interstitial H near the interface of amorphous Al2O3 on β-Ga2O3(-201) (5.3 Å into the amorphous Al2O3 from interface 1, bonded to 1 O at charge +1, bonded to 2 Al at charge -1) was studied in TASK (remark: one site in one model; a metastable level in HSE06; the same calculation in HSE06 missed its lab check), where its thermodynamic transition level ε(0/-1) relative to the β-Ga2O3 VBM equals 1.60 eV.